Calculated properties

underdense amorphous InGaZnO4 of density 5.53 g/cm³, In atom (bonded to 5 O at 2.03 to 2.40 Å), defect-free, quenched sample 1 by LAK on r²SCAN geometries (remark: such values missed their lab check, which had only other elements; a learned potential made the glass; the sign means little, as η is near 1) => quadrupole coupling C_Q of ¹¹⁵In 253 MHz
non-crystalline In2O3, In atom (bonded to 5 O; to 6 O without the defect; 2.47 Å from the defect) at an O vacancy holding one H (charge -1; as H on metal; the missing O was bonded to 3 In; nearest metals In at 2.1 Å, In at 2.4 Å, In at 2.5 Å, In at 3.2 Å and In at 3.6 Å) by HSE06 on r²SCAN geometries (remark: such values missed their lab check, which had only other elements; a learned potential made the glass; it may ionize in a larger cell; metals trap two of the electrons, and in HSE06 such forms are almost never as stable as charge +1; includes a lasting rearrangement of the glass; the sign means little, as η is near 1) => quadrupole coupling C_Q of ¹¹⁵In -251 MHz
amorphous In-Ga-Zn oxide (In:Ga:Zn = 4:1:1), In atom (bonded to 6 O at 2.12 to 2.33 Å), defect-free, quenched sample 2 by HSE06 on r²SCAN geometries (remark: such values missed their lab check, which had only other elements; a learned potential made the glass) => quadrupole coupling C_Q of ¹¹⁵In 152 MHz
a-InGaO (In:Ga = 3:1), In atom (bonded to 6 O; 3.66 Å from the defect) at an O vacancy holding one H (charge +1; as H on metal; the missing O was bonded to 2 In and 1 Ga; nearest metals Ga at 1.8 Å, In at 2.6 Å, In at 2.6 Å, Ga at 2.9 Å and In at 3.6 Å) by LAK on r²SCAN geometries (remark: such values missed their lab check, which had only other elements; a learned potential made the glass) => quadrupole coupling C_Q of ¹¹⁵In -95 MHz